{"formula": "amorphous HfO2 with 6.7 OH/nm²", "case": "reaction [C6H6N]* + MoCl5 → Cl* + [C6H6N]MoCl4 at a full inhibitor layer of aniline (bound by aniline + OH* → C6H6N* + H2O; 4.2 per nm²), lateral cell area: 1.19 nm²", "xc": "rev-vdW-DF2//r2SCAN+rVV10", "remark": "not checked against measurements; from a constrained structure, not a true saddle; one patch of a glass that a learned potential made; the adsorbed precursor is ionized, so this holds only at about one per cell", "activation barrier from the adsorbed state [eV]": 1.29}
{"formula": "aqueous reaction of [Al(C10H12N2O8)]⁻ with H2O to give [Al(C10H12N2O8)(OH)]²⁻ and H⁺", "case": "ligand, in any protonation state: ethylenediaminetetraacetate", "xc": "ωB97M-V/SMD//B3LYP-D4 with 12 explicit outer waters", "remark": "this method missed its lab check; the method's mean absolute error on like measurements is 1.6 log units", "−log K_a at 25 °C": 6.2, "standard-state reaction Gibbs free energy (25 °C) [kJ/mol]": 35.5}
{"formula": "reaction HCOOH* → HCO* + OH* on Ru(0001) precovered with 1.9 (Cp) per nm²", "case": "simulation cell of 1.59 nm² in the surface plane", "xc": "RPBE//rev-vdW-DF2", "remark": "a reactant or product has no intact minimum; the clean surface's cell may differ in width", "difference in gas-referenced transition-state energy between the covered and clean surfaces (covered − clean) [eV]": 0.10}
{"formula": "diamond (C)", "case": "Mo substitutional, spin magnetic moments of 0 and 1 μB in charge states +2 and +1, respectively", "xc": "HISS + one-dimensional multiphonon theory with HSE06 coupling", "remark": "the carrier changes its orbital on the way; such values missed their lab check badly, and real capture can be far faster", "direct multiphonon hole capture cross-section at 300 K, charge state +1 [cm²]": 3.8e-23}
{"formula": "F_i in amorphous Ga2O3", "case": "total charge -1, fluoride configuration, F bonded 1.95 Å from one Ga and 2.00 Å from another", "xc": "r2SCAN", "remark": "a learned potential made the glass", "harmonic frequency of the defect's highest localized mode with the host clamped [1/cm]": 410, "atoms-in-molecules (AIM) charge on that fluorine atom [e]": -0.79}
{"formula": "amorphous InGaZnO4", "case": "O atom (bonded to 2 In and 1 Ga; 3.32 Å from the defect) at an O vacancy (charge 0; the missing O was bonded to 1 In, 2 Ga and 1 Zn; nearest metals Ga at 1.5 Å, Ga at 1.7 Å, Zn at 2.2 Å, In at 2.4 Å and Ga at 3.5 Å)", "xc": "r2SCAN", "remark": "not checked against measurements; a learned potential made the glass; with the core hole its sign may differ", "initial-state O 1s core-level binding energy shift relative to the O average in the defect-free film [eV]": -0.07, "initial-state ΔBE(O 1s) vs. the same atom without the defect [eV]": 0.09}
{"formula": "reaction Ir(SiH3)(CO)(g) → Ir(CO)(g) + SiH3(g)", "xc": "CCSD(T)//ωB97X-D3(BJ)", "remark": "not checked against measurements; includes a large, rough spin-orbit shift", "dissociation energy at 0 K [eV]": 2.92}
{"formula": "wurtzite AlN with Mg on 6.25% of the cation sites and W on 2.08% of the cation sites", "case": "stress-free, one quasi-random Al44Mg3WN48 cell", "xc": "LDA", "static dielectric constant perpendicular to c at fixed strain": 8.45, "κ_33 (static, fixed strain)": 10.41}
{"formula": "H2(ads) → 2 H(ads) on Ir(111) with 7.8 preadsorbed F atoms per nm²", "case": "simulation cell of 1.03 nm² in the surface plane", "xc": "harmonic transition-state theory on rev-vdW-DF2", "remark": "this method missed its lab check on clean surfaces' barriers", "log10 of the backward rate constant in site⁻¹ s⁻¹ at 300 °C and unit coverages": 11.3, "base-10 logarithm of the reaction probability per incident gas molecule at 300 °C, if not blocked by the layer": 0.0}
{"formula": "low-cristobalite SiO2 (101) facet carrying trimethylsilyloxy groups at 2.4/nm² and OH at 2.4/nm²", "case": "C atom (in a molecule with no bond to the surface; bonded to H and 2 O) of intact adsorbed HCOOH, coverage 0.61 × 10¹⁴ cm⁻²", "xc": "r2SCAN ΔSCF on r2SCAN+rVV10 geometries", "remark": "not checked against measurements; one of several forms of this termination; at best metastable, as a reacted form is lower", "initial-state part of the C 1s shift (relative to C bonded to H and 2 O in gaseous HCOOH) [eV]": -0.02}
{"formula": "F⁺ fragment ion production via e⁻ + CF3CHFCHF2 → CF3CHFCHF + F⁺ + 2e⁻ in the gas phase", "case": "parent molecule: 1,1,1,2,3,3-hexafluoropropane", "xc": "B2GP-PLYP-D3(BJ)//ωB97X-D3(BJ)", "remark": "this method's mean absolute error is over its lab check's limit", "reaction threshold energy from thermochemistry at 0 K [eV]": 22.25}
{"formula": "amorphous indium zinc oxide with an atomic In:Zn ratio of 1:5", "case": "O atom (bonded to 4 Zn; 3.03 Å from the defect) at an O vacancy holding one H (charge -1; as H on metal; the missing O was bonded to 1 In and 3 Zn; nearest metals Zn at 1.8 Å, Zn at 2.2 Å, In at 2.3 Å, Zn at 2.5 Å and Zn at 3.1 Å)", "xc": "r2SCAN", "remark": "not checked against measurements; a learned potential made the glass; it may ionize in a larger cell; metals trap two of the electrons, and in HSE06 such forms are almost never as stable as charge +1; without the cell's charged background, about 0.2 eV higher per unit of positive charge; with the core hole its sign may differ", "initial-state O 1s core-level binding energy shift relative to the O average in the defect-free film [eV]": -0.01, "initial-state ΔBE(O 1s) vs. the same atom without the defect [eV]": -0.02}